We ran MACE-MPA-0 (machine-learned potential) on NaLiPb2Cl6 (R3) (keeping the NaLiSn2Cl6 lattice) and found that its elastic stiffness constant C44 is 8.22 GPa, its polycrystalline Poisson's ratio ν (Hill average) is 0.304, its longitudinal sound speed in the polycrystalline material is 2.574 km s⁻¹, its aggregate shear-wave velocity V_S is 1.365 km s⁻¹ and its elastic Debye temperature θ_D is 148.2 K. We ran SCC-DFTB+LJ (tight binding) on C9H5N (P-1) (P = 1 GPa) and found that its calculated energy gap is 3.64 eV. We ran PBEsol on NbCoCu4 (F-43m) (-1.5% (001) biaxial strain) (remark: doubtful: the average over energy may be far from the value at the Fermi level itself, and can even change the other way) and found that its N(E) within ~0.2 eV of E_F is 0.413 states/eV per atom. We ran LAK on InAl4AsPSb3 (P1) (ordering with P1 symmetry, 80% of pairs unlike) and found that its directionally averaged hole effective mass (harmonic mean) is 0.250 mₑ. When SrPdNiGa5 (Imm2) (applied [100]–[001] shear of +2.25%) is calculated with PBEsol, the mean NN distance is 2.497 Å, the shortest Ni–neighbor distance in the first coordination shell is 2.272 Å and the maximum first-shell bond length around nickel is 2.547 Å. We ran PET-OMat-S (machine-learned potential) on MnFe14Co (Cmmm) (-0.5% uniaxial deformation along [100]) and found that its total energy per atom referenced to zero strain is 0.145 meV per atom and its applied uniaxial stress (σ > 0 for tension) is -0.828 GPa. When Sr4Ni3AuIn4 (Pm) is calculated with optPBE-vdW (remark: doubtful: it includes the strain energy of another functional's geometry), the heat of formation is -0.40 eV per atom. When GaBiTe2 (R-3m) is calculated with MACE-MPA-0 (machine-learned potential), the lowest zone-centre optic mode frequency (negative when imaginary) is 45.01 cm⁻¹. We ran rVV10 on TiVSn2S8 (P-3m1) (-3.6% biaxial strain in the (0001) plane, other dimensions held) and found that its N(E) within ~0.4 eV of E_F is 0.278 states/eV per atom, its spin polarisation of the electronic states near the Fermi level is 50.00 %, its maximum site-projected spin moment is 1.055 μB, its total energy per atom referenced to zero strain is 29.73 meV per atom and its average in-plane stress (tensile positive) is -6.797 GPa. When SrCaPd2Al4Si2 (C2) is calculated with r²SCAN, the a is 5.910 Å, the b-axis lattice constant is 11.00 Å, the c-axis length is 5.876 Å, the volumetric mass density is 4.394 g/cm3, the mean NN distance is 2.645 Å and the β angle of the conventional unit cell is 92.90 °. When Nb3B2 (P4/mbm) (+1% uniaxial deformation along [110]) is calculated with r²SCAN, the N(E) within ~0.2 eV of E_F is 0.251 states/eV per atom, the total energy per atom referenced to zero strain is 1.492 meV per atom and the applied uniaxial stress (σ > 0 for tension) is 3.933 GPa. We ran r²SCAN on Ni5CuGa4 (P4/mmm) (-2.4% (001) biaxial strain) and found that its lattice strain Δd/d_0 of the (001) planes is 4.174 %.